Within r2SCAN+rVV10, the (001) surface of CoPd2 (I4/mmm) (16.6 Å film) is found to have a density of states within about 0.2 eV of the Fermi level of 0.701 states/eV per atom, a spin polarisation near the Fermi level of -55.07 % and a largest spin moment on one atom of 2.259 μB. CaMnAsH(100) surface (P4/nmm) (t_film = 5.7 Å) was studied in HSE06 hybrid DFT, where its density of states within about 0.2 eV of the Fermi level equals 0.134 states/eV per atom, its spin polarisation near the Fermi level equals 48.89 % and its largest spin moment on one atom equals 3.764 μB. The (110) surface of ZrRuSb (F-43m) (19.9 Å film) was studied in r2SCAN meta-GGA, where its density of states within about 0.2 eV of the Fermi level equals 1.107 states/eV per atom. Within r2SCAN meta-GGA, PdNiSn(10-10) surface (P-62m) (t_film = 6.1 Å) is found to have a density of states within about 0.2 eV of the Fermi level of 0.405 states/eV per atom. Within HSE06 hybrid DFT, MnCu2Al Heusler alloy(110) surface (t_film = 4.1 Å) is found to have a density of states within about 0.2 eV of the Fermi level of 0.376 states/eV per atom and a largest spin moment on one atom of 4.395 μB. Within HSE12, LaRu2GeSi(100) surface (I4mm) (t_film = 8.5 Å) is found to have a density of states within about 0.2 eV of the Fermi level of 0.579 states/eV per atom. Within HSE06 hybrid DFT, CuZnBi(110) surface (F-43m) (t_film = 8.7 Å) is found to have a density of states within about 0.2 eV of the Fermi level of 0.102 states/eV per atom. Within GGA-PBEsol, a film, in (010) orientation, of FeCo5 (approximately 10 Å thick, with Pt on the outermost Co sites) is found to have a density of states within about 0.2 eV of the Fermi level of 1.070 states/eV per atom, a spin polarisation near the Fermi level of -50.20 % and a largest spin moment on one atom of 2.764 μB.